Calculated properties

compound & symmetry & functional & remark & formation energy [eV/atom] & experiment \\
\hline
MgSnBr6 & P312 & DFT (r2SCAN) & - & -1.14 & - \\
TiPtSn & #194 & DFT-LDA & - & -0.67 & - \\
InGa4As3P2 & R3m & PET-OMat-S (machine-learned potential) & - & -0.31 & - \\
CaCoF$_5$ & #12 & AM05 & doubtful: it includes the strain energy of another functional's geometry & -2.67 & - \\
ordered Ta$_{0.5}$Nb$_{2.5}$Ir & #115 & N12 & - & -0.44 & - \\
Ta5WCo4 & P4/mmm & DFT (PBEsol) & - & -0.09 & - \\
Si2Te3 & P-31m & SCAN & doubtful: it includes the strain energy of another functional's geometry & 0.05 & Si2Te3 (P-31c): formation enthalpy = -18.3 kcal/mol (mass spectrometry of vapour) \\
Zr$_{10}$NbW & #2 & OFR2 & doubtful: it includes the strain energy of another functional's geometry & 0.07 & - \\
HfPt$_2$Se$_6$ & #12 & r2SCAN+D3(BJ) & - & -0.77 & - \\
Pt7In3 & C2/m & SevenNet-0 (machine-learned potential) & - & -0.39 & - \\
Li$_3$AgI$_4$ & #38 & r2SCAN+SOC & doubtful: it includes the strain energy of another functional's geometry & -1.22 & - \\
Cr$_6$SnPb & #200 & DFT (PBEsol) & - & 0.40 & - \\
Y$_2$Pt$_3$PdGa$_2$ & #156 & rev-vdW-DF2 & doubtful: it includes the strain energy of another functional's geometry & -1.02 & - \\
IrCo$_4$Ni$_2$ & #160 & MACE-MPA-0 (machine-learned potential) & - & 0.07 & - \\
Li$_2$ScInS$_4$ & #17 & optPBE-vdW & doubtful: it includes the strain energy of another functional's geometry & -1.43 & - \\
Cs$_3$ScF$_6$ & #225 & rSCAN & - & -3.52 & - \\